Computed values

Calculations on HfTaNbAu in I4/mmm with MS1 yield a mean density of states in a window of roughly ±0.4 eV centred on EF of 0.824 states/eV per atom and a mixing energy relative to Ta2NbAu and Hf2NbAu in the P4/mmm structure of -7.449 meV atom⁻¹.
Calculations on Sr3AsCl3 in Pm-3m with N12 yield a lowest optical phonon frequency at Γ (imaginary shown as negative) of 62.86 cm^-1, a ⟨ε∞⟩ of 4.273, a static refractive index n(0) averaged over directions of 2.067 and a ne − no of 0.000.
With LDA, we obtain for TiFePt2 in Fmmm a magnetic moment of 0.59 μ_B/atom.
Calculations on Sn5Si3 in P-43m with GW (G0W0 from HSE06) yield a calculated direct band gap of 0.434 eV.
Calculations on LuInAl2O6 in P-3m1 with HSE06+BSE yield a n at 589 nm including e–h interaction of 1.946.
Calculations on Ba4PbO5 in I4 (+1% biaxial strain in the (001) plane) with PET-OMat-S (machine-learned potential) yield an E_strained − E_unstrained of 1.674 meV atom⁻¹ and a ⟨σ∥⟩ (tension positive) of 1.210 GPa.
Calculations on TlPbGaH6 in P3m1 with PET-MAD-S 1.6 (machine-learned potential) (remark: doubtful: the cell is unstable against strain in DFT) yield a Voigt–Reuss–Hill shear modulus of 11.81 GPa, an isotropic Young's modulus in the Voigt–Reuss–Hill (VRH) scheme of 29.52 GPa, a Hill-averaged Poisson ratio of 0.250, a polycrystalline P-wave velocity of 2.363 km s⁻¹, a S-wave velocity of the polycrystalline material of 1.364 km s⁻¹ and a Debye temperature ΘD from the average sound velocity of 186.3 K.
Calculations on La3YSc4S12 in Pm with MACE-MPA-0 (machine-learned potential) yield a V/N of 22.5 Å^3/atom.
Calculations on AlVO4 in Cmcm with r²SCAN yield a hole effective mass mh* harmonically averaged over directions of 1.923 m0 and a max. Γ phonon freq. (computed cell) of 989.7 cm^-1.
Calculations on Cd3ZnSeTe3 in Pmm2 with OFR2 yield a hole effective mass mh* harmonically averaged over directions of 0.196 m0.
With AM05, we obtain for lead metaniobate in C2/m a conduction-band effective mass of 0.92 m0.
With r²SCAN, we obtain for Zn3Al in Cmmm an electron-phonon resistivity at 300 K of 4.9 μΩ·cm.
Calculations on barium pyroarsenate in Imma with GGA-PBEsol yield a lowest optical phonon frequency at Γ (imaginary shown as negative) of -116.5 cm^-1.
With r2SCAN+D3(BJ)-ATM, we obtain for CsIrTe2 in R-3m (uniaxial strain ε = +1.5% along [0001]) (remark: doubtful) a ⟨ε∞⟩ of 10.76 and a static refractive index n(0) averaged over directions of 3.280.
Calculations on HfSeHI in Cm with HSE06+D3 yield a calculated bandgap of 2.52 eV.
With vdW-DF-cx, we obtain for Ga2AlB2Sb5 in R3m a V/N of 24.9 Å^3/atom.